First-principles data

- Ti3TaC3 (space group Cmcm, no. 63): AM05 theoretical VBM–CBM gap 0.00 eV
- ZrTiAs2Se2 (space group C2/m, no. 12): PBEsol+DMFT maximum PM-phase persistent d-shell moment 0.073 μ_B, largest instantaneous d-shell moment m_inst 1.563 μ_B, mass enhancement factor 1.050